Within ωB97M-V/C-PCM//B3LYP-D4, Ti-N cleavage by aqueous HF₂⁻ etchant on surface-oxidized Ti nitride (surface cluster model Ti(OH)₃-NH₂) (3 further explicit waters, etchant at 1 mol/L, a path on which the metal first binds the new group) (remark: this method missed its lab check; includes the metal's uptake of water; the metal may hold too few waters) is found to have a Gibbs energy of the reactant complex relative to the separated reactants (25 °C) of -10.1 kJ/mol, a Gibbs energy of the first intermediate relative to the separated reactants (with the bond whole and a new group other than water on the metal, 25 °C) of -46.7 kJ/mol and a Gibbs energy of the second transition state relative to the separated reactants (Ti-F forms, 25 °C) of -25.0 kJ/mol.